Relaxed structures from a DFT study of La on Zr's site next to Sc on Hf's site in HfZrO4 (Pc)

They can include metastable forms and reference structures, such as a clean host or a free molecule. Learned potentials proposed many of the starting structures, and made any amorphous part.

A periodic cell (Hf23LaO96ScZr23, charge -2), relaxed in r2SCAN:
144
Lattice="-5.2808 -10.1022 5.078 -5.2348 5.0511 -10.1561 5.2962 -5.0511 -10.1561" pbc="T T T"
Zr -0.089 -1.156 -17.769
O -1.357 -4.852 -16.489
O -1.378 0.171 -16.539
O -0.664 -2.183 -15.932
Hf -2.399 -1.141 -15.252
Hf -2.393 -6.224 -15.238
Hf 0.225 -3.867 -15.234
O -3.673 -5.105 -14.025
O -1.114 -4.865 -13.962
O -3.813 -0.193 -13.978
O -1.199 0.206 -13.96
O -4.45 -8.177 -13.548
O -1.914 -7.214 -13.421
O -4.551 -2.871 -13.394
O 0.723 -2.876 -13.418
O -1.894 -2.142 -13.431
Zr -2.756 -8.98 -12.713
Zr -0.116 -6.238 -12.695
Zr 2.505 -3.86 -12.702
Zr -2.711 -3.818 -12.669
Zr -0.115 -1.147 -12.715
Zr -2.75 1.176 -12.693
La -5.279 -6.342 -12.614
O 3.889 -4.879 -11.451
O -3.951 -10.324 -11.43
O -1.347 -9.909 -11.401
O 1.27 -5.25 -11.419
O -1.33 -4.848 -11.417
O -4.009 -0.153 -11.419
O -1.357 0.208 -11.41
O -3.875 -5.08 -11.301
O -3.375 -7.816 -10.989
O -0.689 -7.237 -10.856
O 1.926 -2.863 -10.889
O -3.338 -2.758 -10.864
O -0.694 -2.183 -10.875
O -5.942 -2.148 -10.83
O -3.307 2.161 -10.812
O -6.014 -7.242 -10.54
Hf -2.436 -11.261 -10.16
Hf 0.202 -8.93 -10.16
Hf -2.432 -6.214 -10.164
Hf 2.843 -6.225 -10.167
Hf 0.202 -3.872 -10.168
Sc -5.035 -8.926 -10.091
Hf -5.065 -3.84 -10.119
Hf -2.417 -1.141 -10.147
Hf -5.066 1.187 -10.139
O -3.801 -10.31 -8.869
O -1.181 -9.914 -8.898
O 1.433 -5.264 -8.903
O -1.197 -4.858 -8.89
O 4.079 -4.892 -8.936
O -3.823 -0.195 -8.887
O -6.455 0.196 -8.885
O -1.181 0.202 -8.88
O -3.823 -5.252 -8.845
O -6.451 -4.834 -8.846
O 3.346 -7.227 -8.352
O -1.914 -12.271 -8.332
O 0.701 -7.939 -8.337
O -1.924 -7.225 -8.344
O -4.554 -2.882 -8.304
O 0.646 -2.921 -8.326
O -7.184 -2.153 -8.332
O -1.94 -2.154 -8.326
O -4.577 2.128 -8.283
O -4.536 -7.962 -8.219
O -7.262 -7.145 -8.173
Zr -0.131 -11.284 -7.614
Zr -2.767 -8.927 -7.604
Zr 2.492 -8.904 -7.609
Zr -5.396 -6.25 -7.617
Zr -0.149 -6.238 -7.619
Zr -8.02 -3.871 -7.623
Zr -2.765 -3.874 -7.603
Zr 2.474 -3.898 -7.628
Zr -5.404 -1.167 -7.615
Zr -0.132 -1.189 -7.613
Zr -2.772 1.188 -7.61
O -1.371 -9.932 -6.361
O -9.261 -5.267 -6.37
O -4.015 -10.297 -6.326
O 1.241 -10.291 -6.338
O -4.016 -5.254 -6.316
O 1.219 -5.241 -6.34
O -1.395 -4.867 -6.331
O -6.637 -4.843 -6.316
O -4.021 -0.199 -6.331
O -1.394 0.185 -6.34
O -0.695 -12.307 -5.778
O 1.925 -7.878 -5.812
O -0.703 -7.236 -5.778
O -8.587 -2.854 -5.829
O -3.33 -2.874 -5.768
O 1.907 -2.855 -5.793
O -5.947 -2.18 -5.782
O -0.712 -2.188 -5.774
O -3.314 2.169 -5.76
O -3.298 -7.941 -5.727
O -5.924 -7.23 -5.735
Hf 0.207 -14.03 -5.139
Hf -2.444 -11.272 -5.081
Hf -5.06 -8.934 -5.066
Hf 0.193 -8.924 -5.063
Hf -7.684 -6.249 -5.098
Hf -2.442 -6.233 -5.056
Hf -5.077 -3.887 -5.079
Hf 0.188 -3.877 -5.084
Hf -2.447 -1.169 -5.083
O -1.297 -9.81 -3.87
O -3.863 -10.327 -3.805
O -9.091 -5.392 -3.847
O -3.836 -5.242 -3.804
O -6.461 -4.872 -3.804
O -1.202 -4.849 -3.809
O -3.819 -0.191 -3.811
O -1.201 0.19 -3.83
O -2.054 -12.348 -3.34
O -4.572 -2.893 -3.253
O 0.692 -2.89 -3.263
O -1.942 -2.164 -3.256
O -4.559 -7.948 -3.241
O -7.186 -7.229 -3.241
O -1.951 -7.173 -3.203
Zr -0.153 -1.182 -2.563
Zr -2.768 -8.938 -2.539
Zr -5.408 -6.248 -2.53
Zr -0.147 -6.222 -2.526
Zr -2.783 -3.871 -2.538
O -4.049 -10.282 -1.262
O -4.032 -5.238 -1.258
O -1.406 -4.841 -1.251
O -1.455 -9.835 -1.163
O -3.365 -7.887 -0.692
O -5.988 -7.238 -0.708
O -3.351 -2.866 -0.709
O -0.706 -2.186 -0.716
Hf -2.461 -11.28 0.049
Hf -5.088 -8.922 -0.008
Hf -2.461 -6.216 0
O -3.87 -10.278 1.266
O -3.848 -5.235 1.266
O -4.585 -7.939 1.82
